Formula	Space group	Case	Theory	Remark	Result	measured
Hf₂TiSe₂Te₄	C2/m, #12	two-dimensional structure, 1 layer thick	r2SCAN meta-GGA	-	DOS within ~0.2 eV of E_F 0.201 states/eV per atom	-
Ba8La	I4/mmm	-	MACE-MPA-0 (machine-learned potential)	-	elastic tensor component C44 8.17 GPa; ν (Hill average) 0.282; polycrystalline P-wave velocity 2.278 km/s; transverse sound velocity v_t of the polycrystalline aggregate 1.256 km/s; elastic Debye temperature θ_D 107.2 K	-
Mo3VSe7Te	Cm	-	r2SCAN+D3(BJ)	-	E_f -0.7 eV atom⁻¹	-
LaPd4Zn	Cmmm	neutral Zn vacancy, 36-atom cell	r2SCAN meta-GGA	-	mean outward displacement of first-shell atoms from the defect site -0.022 Å; largest displacement of a host atom 0.046 Å	-
HfZrS₂Se₂	C2/m, #12	two-dimensional structure, 3-layer slab	r2SCAN+D3(BJ)	-	ionization potential 6.2 eV	-
CdZn₄SeTe₄	R3m, #160	(112̄0) slab, 4.3 Å slab	r2SCAN meta-GGA	-	electron affinity 3.0 eV	-
AuSn	P4/mmm, #123	(110) slab, 14.6 Å slab	DFT (PBEsol)	-	calculated bandgap energy 0.0 eV	bulk AuSn (B8_1, P63/mmc): band gap 0 eV (a metal, no gap)
CaMnSb₂	P4/nmm, #129	-	optB86b-vdW	not the ground state; doubtful: it includes the strain energy of another functional's geometry	E_f -0.4 eV atom⁻¹	-